First-principles data

Task: estimate the DFT (PBEsol) result for FeYC2 (Cc, monoclinic).
Answer: average distance d_avg from Y to the 14 nearest atoms 2.755 Å